DFT results

Calculations on Sr₂AuAg (space group P4/mmm) with GGA-PBEsol yield an elastic constant C13 of 27.44 GPa, an elastic constant C33 of 60.68 GPa, an elastic constant C44 of 20.48 GPa, a Drude plasma energy (mean over directions) of 5.486 eV, a Drude plasma energy (in the basal plane) of 5.406 eV and a Drude plasma energy (along c) of 5.642 eV.

With HSE12s, we obtain for Hf₂WAu (space group P4/mmm) an elastic constant C13 of 121.0 GPa, an elastic constant C33 of 194.4 GPa, an elastic constant C44 of 60.59 GPa, a Poisson's ratio (Hill average) of 0.348, a longitudinal speed of sound in a polycrystal of 3.781 km/s and a transverse speed of sound in a polycrystal of 1.826 km/s.

Calculations on AgCuSi (space group P6̄m2) with HSE yield an elastic constant C13 of 71.31 GPa, an elastic constant C33 of 143.0 GPa, an elastic constant C44 of 2.40 GPa and a Poisson's ratio (Hill average) of 0.427.

With r²SCAN, we obtain for TaRhPt₂ (space group P4/mmm) an elastic constant C13 of 218.4 GPa, an elastic constant C33 of 426.2 GPa, an elastic constant C44 of 165.3 GPa, a Poisson's ratio (Hill average) of 0.295, a longitudinal speed of sound in a polycrystal of 5.071 km/s and a transverse speed of sound in a polycrystal of 2.734 km/s.